CaGa2SiN4 (space group I-42m) | PBEsol | mh* (harmonic average over directions) 1.006 m₀ | isotropic shear modulus μ (Hill approximation) 69.47 GPa | polycrystalline Young's modulus (Hill) 180.9 GPa | stiffness matrix element C11 312.1 GPa | stiffness matrix element C12 113.2 GPa
YPtAs (space group P-6m2) | PBEsol | E_form -1.2 eV atom⁻¹
Ag2BiGaS4 (space group I-4) | r²SCAN | lowest zone-centre optic mode frequency (negative when imaginary) 19.19 1/cm | mean electronic dielectric constant ε∞ 7.173 | polarization-averaged long-wavelength refractive index 2.678
Zr3N4 (trizirconium tetranitride) (space group R-3m), -0.8% biaxial strain parallel to (0001) | PBEsol | E_strained − E_unstrained 2.280 meV per atom | mean biaxial stress (tension positive) -3.758 GPa
MoSiGe (space group P3212), +1.5% biaxial strain in the (0001) plane | HSE06 | calculated minimum direct energy gap 0.846 eV | E_strained − E_unstrained 7.439 meV per atom | mean biaxial stress (tension positive) 5.503 GPa
CoB (space group Cmcm), +3.38% shear strain between [010] and [100] | optB88-vdW | density of states within about 0.2 eV of the Fermi energy 0.371 states/eV per atom | mean carrier speed at the Fermi energy 3.068 10⁵ m/s | E_strained − E_unstrained 4.045 meV per atom | shear component of the stress tensor 4.915 GPa
Cd3Zn2STe4 (space group Cm) | r²SCAN (remark: without LO-TO splitting) | highest phonon wavenumber at q = 0 (without LO–TO splitting) 283 1/cm
As4SeS3Cl4 (space group Cm) | r2SCAN+D3(BJ) | ρ 3.451 g/cc | mean NN distance 2.361 Å | cell length a 12.08 Å | lattice parameter b 7.478 Å | unit-cell parameter c 8.890 Å | conventional unit-cell parameter β 132.3 degrees
Be2Pb2BiSb3 (space group C2) | SCAN (remark: doubtful: it includes the strain energy of another functional's geometry) | E_form 0.1 eV atom⁻¹
Cs2Ba2BiSb (space group P-4m2) | PBEsol | stiffness matrix element C33 28.96 GPa | stiffness matrix element C44 3.75 GPa | Poisson's ratio νH in the Hill approximation 0.359 | polycrystalline longitudinal sound velocity 2.270 km/s | S-wave velocity of the polycrystalline material 1.065 km/s | elastic-constant Debye temperature TD 96.13 K
YCuW2O8 (space group P-1) | GW (G0W0 from HSE06) | calculated electronic band gap 2.7 eV
VW3 (space group Immm) | PBEsol+DMFT | maximum long-time d-shell magnetic moment in the paramagnetic phase 0.107 Bohr magnetons | max. d-shell μ_inst 1.782 Bohr magnetons | quasi-particle mass in units of the bare band mass 1.072
Zn4SSe3 (space group P-43m), under 6 GPa pressure | r²SCAN | calculated minimum direct energy gap 2.338 eV
Ti2NAs (space group P6_3/mmc), keeping the Ti2NP lattice | PBEsol | calculated electronic band gap 0.0 eV
Sr2F2ClBr (space group P4mm) | PET-MAD-S 1.6 (machine-learned potential) | lowest zone-centre optic mode frequency (negative when imaginary) 92.74 1/cm | average lattice thermal conductivity at 300 K 2.193 W/(m·K) | 300 K lattice thermal conductivity (LTC) transverse to the c axis 2.672 W/(m·K) | lattice thermal conductivity parallel to c (300 K) 1.237 W/(m·K) | isotropic average of the lattice thermal conductivity tensor at 300 K in the absence of isotopic disorder 2.204 W/(m·K)
WMoPt2Al4 (space group Pmmm) | PET-OMAD-S (machine-learned potential) | isotropic shear modulus μ (Hill approximation) 65.68 GPa | polycrystalline Young's modulus (Hill) 176.7 GPa | Poisson's ratio νH in the Hill approximation 0.345 | polycrystalline longitudinal sound velocity 5.022 km/s | S-wave velocity of the polycrystalline material 2.441 km/s | elastic-constant Debye temperature TD 333.7 K
Ti4Mn (space group I4/m) | HSE06 | average volume per atom 16 Å^3/atom
MgGeN2 (magnesium germanium nitride) (space group I-42d), under 3 GPa pressure | PET-OMat-S (machine-learned potential) | lowest zone-centre optic mode frequency (negative when imaginary) 247.1 1/cm | average lattice thermal conductivity at 300 K 56.22 W/(m·K) | 300 K lattice thermal conductivity (LTC) transverse to the c axis 56.10 W/(m·K) | lattice thermal conductivity parallel to c (300 K) 56.44 W/(m·K) | isotropic average of the lattice thermal conductivity tensor at 300 K in the absence of isotopic disorder 62.18 W/(m·K)
CoAu2CuSn2 (space group Immm), uniaxial ε_[100] = +1.5%, ε⊥ = 0 | PBEsol (remark: not the ground state) | mean NN distance 2.668 Å | d_min(Sn–first shell) 2.731 Å | maximum first-shell bond length around tin 2.875 Å
WCu2 (space group P6/mmm), on the lattice of TiCu2 | r²SCAN | lowest zone-centre optic mode frequency (negative when imaginary) 48.74 1/cm
BaSrCu2Si2 (space group P-3m1) | MACE-MPA-0 (machine-learned potential) | incompressibility 46 GPa
Ba3BeN2O (space group P4/mmm) | PBEsol | lowest zone-centre optic mode frequency (negative when imaginary) -40.82 1/cm
NbCdGa2 (space group P4/mmm), keeping the HfCdGa2 lattice | r²SCAN (remark: without LO-TO splitting) | highest phonon wavenumber at q = 0 (without LO–TO splitting) 188 1/cm
K6Au4BrCl (space group I4/mmm) | PBEsol | average volume per atom 29 Å^3/atom